Within r2SCAN+rVV10//rev-vdW-DF2, splitting of MoH(CO)3* into co-products MoH(CO)2* and CO* on the (110) face of molybdenum (remark: this method puts whole depositions too far uphill) is found to have a ΔE_rxn (species adsorbed separately) of -0.21 eV.
Gd in place of Zr at the 180° domain wall on (010) in polar orthorhombic (Pca21) ZrO2 (with the tetragonal pattern kept and the polar layers in register, charge -1, defect at (0, 0, 0) of the non-polar parent's cell, one defect per 54 Å² of wall) was studied in r2SCAN+rVV10, where its shortest gadolinium bond at the most stable domain-wall position equals 2.23 Å, its q_Bader(Gd) at the most stable domain-wall site equals 2.21 e, its shortest bond distance around Gd in the more stable domain equals 2.19 Å and its Bader partial charge of the gadolinium atom in its preferred domain equals 2.21 e.
*RuH(PF3)4 → *Ru(PF3)4 + *H over Ru(0001) was studied in harmonic transition-state theory on optB88-vdW//rev-vdW-DF2 (remark: the same calculation in rev-vdW-DF2 missed its lab check on barriers; the barrier may be too low, as DFT didn't follow the whole path), where its lg(k_rev/s⁻¹) at 300 °C, site-normalised, unit coverages equals 5.3.
Within r2SCAN, polar orthorhombic (Pca21) ZrO2 with Gd on 12.5% of the cation sites and Ta on 12.5% of the cation sites (fully relaxed at zero stress, one Zr24Gd4Ta4O64 special quasirandom structure, uniform switching path that exchanges the polar and spacer layers) (remark: not checked against measurements) is found to have a ΔEsw (switching barrier) of 21.3 meV per formula unit, a relative energy of the reversed state (initial state = 0, dopants not redistributed) of -9.1 meV per formula unit and a Psp (half the switching charge along c) of 48.8 μC/cm2.